{"compound": "HgCu₂SiSTe₂Se", "space_group": "Cm", "method": "r²SCAN", "remark": "without LO-TO splitting", "highest optical phonon frequency at Γ [cm-1]": 470}